DFT results

Q: What does r2SCAN+rVV10//rev-vdW-DF2 give for the surface reaction BBB_ads → B2_ads + B_ads on single-crystal Rh(111) (remark: the same calculation in rev-vdW-DF2 missed its lab check; the slab's lower magnetic state isn't used)?
A: The activation barrier from the adsorbed reactant is 0.62 eV.

Q: What does r²SCAN give for monoclinic (P21/c) HfO2 with Al on 6.25% of the cation sites, Ce on 3.12% of the cation sites and compensating vacancies on 1.56% of the O sites (stress-free, one quasi-random Hf29Al2CeO63 cell)?
A: The mean static permittivity (at fixed strain) is 18.4, the lowest principal static permittivity (at fixed strain) is 15.8, the middle principal static permittivity (at fixed strain) is 19.5 and the highest principal static permittivity (at fixed strain) is 20.0.